DFT results

(100) NbO4V surface [I41md], terminated by O over NbVO2; r2SCAN+U; averaged surface energy E_surf: 0.91 J m⁻²; height of occupied surface states above the valence-band maximum (VBM): 0.46 eV; energy of the lowest unoccupied surface state below the CBM: 0.10 eV; mean tensile surface stress averaged over in-plane directions: 1.1 N/m
(111) DySe surface [Fm-3m], terminated by a half-occupied layer of Se over Dy; r2SCAN; isotropic surface stress f (tensile positive): 1.4 N/m
GeSe3Tl2 [P-1], point defect Sb_Ge; r2SCAN+rVV10 with HSE06 band edges; zero-phonon line for hole capture in charge state 0: 0.81 eV; Franck–Condon relaxation energy on hole trapping by the 0 charge state: 0.37 eV; mean energy of the phonons coupled to hole capture by a centre of charge 0: 17 meV; S (Huang–Rhys, lower bound) for h⁺ capture at q = 0: 22.3; classical hole capture barrier from the configuration coordinate diagram (initial charge 0): 0.13 eV; E_em (radiative h⁺ capture, initial charge 0): 0.44 eV
CaV2O6·4H2O [P-1], (001) surface, ending in H over H and O; r2SCAN; surface energy σ: 0.34 J m⁻²
SeZn, Au_i migration, +1 charge state; RPA+ on HSE06's orbitals (remark: this method missed its lab check); migration energy for three-dimensional diffusion: 0.30 eV
(131) HfN6Y5 surface [C2/m], terminated by N over Y5HfN4; r2SCAN; isotropic surface stress f (tensile positive): 2.6 N/m
(001) F2Mg surface [Pbcn], terminated by F over Mg; r2SCAN; surface energy σ: 0.90 J m⁻²
(100) F6MgZn2 surface [P42/mnm], terminated by 3 F over MgZn2, from the bulk band edges; r2SCAN; EA: 4.17 eV